Computed values

Task: estimate the rSCAN result for La3Ni4Ga2 (C2/m).
Answer: density of states within about 0.2 eV of the Fermi level 0.759 states/eV per atom

Q: What does HSEsol give for orthorhombic Yb$_{2}$Co$_{3}$NiSi$_{4}$ (#21)?
A: The density of states within about 0.2 eV of the Fermi level is 0.315 states/eV per atom.